At the HSE06 on r²SCAN geometries level, an In atom (bonded to 5 O at 2.03 to 2.22 Å) in amorphous InGaZnO4 quenched at 3 K/ps (pristine structure from quench run 2) (remark: such values missed their lab check, which had only other elements; a learned potential made the glass) shows a quadrupole coupling C_Q of ¹¹⁵In of -129 MHz.